Calculated properties

| formula | system | method | remark | initial-state ΔBE(Zn 1s) vs. the Zn mean in the defect-free film [eV] | initial-state chemical shift of the Zn 1s XPS binding energy from the same atom's defect-free value [eV] |
|---|---|---|---|---|---|
| amorphous InGaZnO4 (cooled at 270 K/ps) | Zn atom (neighbours O at 1.93, 2.03 and 2.06 Å; H at 1.72 Å; nearest metal Ga at 2.78 Å; 1.72 Å from the defect) at an O vacancy holding one H (charge -1; as H on metal; the missing O was bonded to 2 In and 2 Zn; nearest metals Zn at 1.9 Å, In at 2.0 Å, In at 2.5 Å, Zn at 2.8 Å and In at 3.5 Å) | r2SCAN meta-GGA | not checked against measurements; a learned potential made the glass; metals trap two of the electrons, and in HSE06 such forms are almost never as stable as charge +1; includes a lasting rearrangement of the glass; without the cell's charged background, about 0.2 eV higher per unit of positive charge; with the core hole its sign may differ | 0.96 | 0.61 |